Calculated properties

Q: What does dielectric-dependent PBE0 give for Y0.8Hf0.2O1.16N0.29/gallium nitride (remark: a learned potential made the glass)?
A: The calculated insulator bandgap E_g is 4.256 eV.

Q: What does dielectric-dependent PBE0 give for amorphous Zn0.8B0.2O1.1 on Si (remark: a learned potential made the glass; this method failed its lab check)?
A: The calculated insulator bandgap E_g is 4.204 eV.

Q: What does dielectric-dependent PBE0 give for amorphous Al2Hf2O7 on Ge (remark: a learned potential made the glass; this method failed its lab check)?
A: The calculated insulator bandgap E_g is 6.642 eV.

Task: estimate the dielectric-dependent PBE0 result for Nb0.6Sc0.4O2.1/4H-SiC (remark: a learned potential made the glass).
Answer: calculated insulator bandgap E_g 5.300 eV

Q: What does dielectric-dependent PBE0 give for niobium pentoxide/1L-WSe2 (remark: a learned potential made the glass; this method failed its lab check)?
A: The calculated insulator bandgap E_g is 5.268 eV.

Task: estimate the dielectric-dependent PBE0 result for amorphous Sc2O3 on SiGe3 (remark: a learned potential made the glass; this method failed its lab check).
Answer: calculated insulator bandgap E_g 5.777 eV

Q: What does dielectric-dependent PBE0 give for Al0.8P0.2O1.7/Ge7Sn (remark: a learned potential made the glass; this method failed its lab check)?
A: The calculated insulator bandgap E_g is 8.116 eV.

Q: What does dielectric-dependent PBE0 give for Mg0.7Al0.3O1.15/germanium (remark: a learned potential made the glass; this method failed its lab check)?
A: The calculated insulator bandgap E_g is 6.148 eV.

Q: What does dielectric-dependent PBE0 give for Lu0.9Al0.1O1.5/1L-MoS2 (remark: a learned potential made the glass; this method failed its lab check)?
A: The calculated insulator bandgap E_g is 5.723 eV.

Q: What does dielectric-dependent PBE0 give for Ti0.6Hf0.4O2/1L-WSe2 (remark: a learned potential made the glass; this method failed its lab check)?
A: The calculated insulator bandgap E_g is 4.914 eV.

Task: estimate the dielectric-dependent PBE0 result for Ta0.9In0.1O2.4/gallium nitride (remark: a learned potential made the glass).
Answer: calculated insulator bandgap E_g 5.509 eV

Task: estimate the dielectric-dependent PBE0 result for Sc0.6Y0.4O1.5/1L-MoS2 (remark: a learned potential made the glass; this method failed its lab check).
Answer: calculated insulator bandgap E_g 5.811 eV

Q: What does dielectric-dependent PBE0 give for P0.7La0.3O2.2/4H-SiC (remark: a learned potential made the glass)?
A: The calculated insulator bandgap E_g is 8.748 eV.

Q: What does dielectric-dependent PBE0 give for amorphous Y0.8Zn0.2O1.4 on GaN (remark: a learned potential made the glass)?
A: The calculated insulator bandgap E_g is 5.327 eV.

Q: What does dielectric-dependent PBE0 give for Ga0.9Y0.1O1.5/4H-SiC (remark: a learned potential made the glass)?
A: The calculated insulator bandgap E_g is 4.870 eV.

Q: What does dielectric-dependent PBE0 give for amorphous P0.7Si0.3O2.35 on GaN (remark: a learned potential made the glass)?
A: The calculated insulator bandgap E_g is 9.712 eV.